amorphous-phase InGaZnO4, O atom (bonded to 2 In, 1 Ga and 1 Zn; 2.92 Å from the defect) at interstitial H (charge -1; as H on metal; nearest metals Zn at 1.6 Å, Zn at 1.7 Å, In at 3.2 Å, In at 3.2 Å and Ga at 3.3 Å) / HSE06 on r²SCAN geometries (remark: such values missed their lab check; a learned potential made the glass; usually not the lowest form at this charge) / ¹⁷O quadrupole coupling C_Q (eQV_zz/h) -3.15 MHz